1. wet-chemical oxidation of the Si-H bond in a SiH<sub>2</sub>(GeH<sub>3</sub>)-H cluster representing SiGe by aqueous HO<sub>2</sub>⁻, reactants plus 3 explicit H2O, etchant conc. 1 M, multistep oxidative route: ωB97M-V/SMD//B3LYP-D4 (remark: this method missed its lab check; probably too high, as this functional overestimates saddles with a long O-O bond) in vacuo electronic energy contribution to the free energy of activation at 25 °C -28.4 kJ/mol, continuum solvation term of the activation Gibbs energy ΔG‡ at 25 °C 64.1 kJ/mol, zero-point vibrational energy (ZPVE) contribution to the Gibbs energy of activation at 25 °C 2.1 kJ/mol, finite-temperature enthalpy correction to the Gibbs free energy barrier (without ZPVE) at 25 °C 1.0 kJ/mol, −TΔS‡ at 25 °C 46.3 kJ/mol
2. aqueous-phase HCl attack cleaving the Ti–N linkage of the Ti(OH)<sub>3</sub>-NHTi(OH)<sub>3</sub> cluster representing an oxidized titanium nitride surface, pathway with the new ligand coordinating to the metal first, 3 additional explicit waters, preformed etchant complex at 1 mol/L: ωB97M-V/SMD//B3LYP-D4 (remark: this method missed its lab check; the metal has fewer neighbors than in many solids, so may react far more easily than its film; the metal may hold too few waters; ωB97M-V's barriers on metals are below measured ones; forms with a further bridge, which can be much lower, were left out) in vacuo electronic energy contribution to the free energy of activation at 25 °C -16.4 kJ/mol, continuum solvation term of the activation Gibbs energy ΔG‡ at 25 °C 43.9 kJ/mol, zero-point vibrational energy (ZPVE) contribution to the Gibbs energy of activation at 25 °C -13.1 kJ/mol, finite-temperature enthalpy correction to the Gibbs free energy barrier (without ZPVE) at 25 °C -0.6 kJ/mol, −TΔS‡ at 25 °C 2.9 kJ/mol